tetragonal ordered CuGa0.5In0.5Se2 [No. 82], (001) plane strained biaxially by -1.2% by GGA-PBEsol → (001) out-of-plane strain 1.518 %
TiMoN2 [P-3m1], at 10 GPa by GGA-PBEsol (remark: without LO-TO splitting) → highest-frequency Γ mode without LO–TO splitting 655 cm⁻¹
orthorhombic iron selenide FeSe [No. 67], +3% [010] uniaxial strain, lateral dimensions fixed by rev-vdW-DF2 → D(E) averaged from about 0.4 eV below to about 0.4 eV above EF 0.644 states/eV per atom, largest local magnetic moment (spin contribution) 1.468 Bohr magnetons, strain energy Es 6.403 meV atom⁻¹, axial stress under uniaxial loading (tensile positive) 3.652 GPa
tetragonal ordered Ba0.5Sr0.5TiO3 [No. 123], (110) plane strained biaxially by +3.6% by rigid-ion Morse (force field) → strain energy Es 20.33 meV atom⁻¹, average in-plane stress (σxx + σyy)/2 (tensile > 0) 6.918 GPa
cubic gallium antimonide GaSb [No. 205], at a pressure of 2 GPa by PET-MAD-S 1.6 (machine-learned potential) → ΔH relative to the wurtzite (B4) phase 86.07 meV atom⁻¹
MoRu [P-6m2], +2.4% biaxial strain in the (0001) plane, other dimensions held by DFT-LDA → D(E) averaged from about 0.2 eV below to about 0.2 eV above EF 1.004 states/eV per atom, avg. Fermi velocity vF 4.662 10⁵ m/s, strain energy Es 35.25 meV atom⁻¹, average in-plane stress (σxx + σyy)/2 (tensile > 0) 15.83 GPa
Sc2In3AlN6 [Pm] by DFT-LDA → effective mass of electrons 0.47 m_0
triclinic ordered Al0.25Ga0.75As0.5Sb0.5 [No. 1], P1-ordered, unlike-pair fraction 42% by PET-OMat-S (machine-learned potential) → volume per atom 26.8 Å³ per atom